Calculated properties

compound  space group  method  permittivity at 633 nm (ε1)  permittivity at 633 nm (ε2)
orthorhombic Pd2Rh2La3Ge4  Immm, No. 71  r2SCAN  2.2  12
monoclinic AlPdLa4  P21/m, No. 11  r2SCAN  -9.7  23
rhombohedral FeY  R-3m, No. 166  r²SCAN+rVV10  5.7  18
tetragonal AgPtSr4  P4/mmm, No. 123  r2SCAN  -13  11
YPd4Ag  F-43m  r2SCAN  -3.4  19
Sr3CrV2O9  P-3m1  r²SCAN+U  7.8  0.14
DyFeSi  P4/nmm  r2SCAN  0.30  15
tetragonal PtVTi2  P42/mmc, No. 131  r2SCAN  -12  28